First-principles data

Within r2SCAN on PBEsol geometries, Al randomly substituted for Ni in trinickel aluminide (Ni<sub>3</sub>Al) (Pm-3m) (12.0 per 100 lattice sites, or 16% of the Ni sites, begun with parallel moments) (remark: any ferromagnetism of this host is weak, and may not be real; this functional tends to overestimate metals' moments) is found to have a mean absolute value of the on-site magnetic moments m<sub>i</sub> of 0.00 μB and a max. abs. site magnetic moment of 0.00 μB. Within r2SCAN on PBEsol geometries, amorphous Co<sub>65</sub>Mo<sub>35</sub> (a-Co<sub>65</sub>Mo<sub>35</sub>) (melt-quenched, begun with parallel moments) (remark: this functional tends to overestimate metals' moments; a learned potential made the glass) is found to have an average atomic moment magnitude of 0.85 μB and a maximum on-site moment magnitude of 1.79 μB. Anti-site disordering in titanium trialuminide (Al<sub>3</sub>Ti) (I4/mmm) (D022 structure, long-range order parameter 0.50, where 1 is ordered and 0 random, begun with parallel moments) was studied in PBEsol (remark: a cell changed shape, which a film might not allow; relaxed without spin), where its mean absolute value of the on-site magnetic moments m<sub>i</sub> equals 0.00 μB and its max. abs. site magnetic moment equals 0.00 μB. Within r2SCAN on PBEsol geometries, Co randomly substituted for Al in aluminum (Al) (Fm-3m) (2.9 per 100 lattice sites, begun with parallel moments) (remark: this functional tends to overestimate metals' moments) is found to have a mean absolute value of the on-site magnetic moments m<sub>i</sub> of 0.01 μB and a max. abs. site magnetic moment of 0.64 μB.